DFT results

crystal, symmetry, method, remark, excess enthalpy over a mechanical mixture of P3̄m1 BaSrAg₂Sb₂ and P3̄m1 BaSrAg₂As₂ [meV atom⁻¹]
BaSrAg2SbAs, C2/m, PBEsol, doubtful: it relaxed to a cell whose proportions differ from the given one's by over 8%, 9.360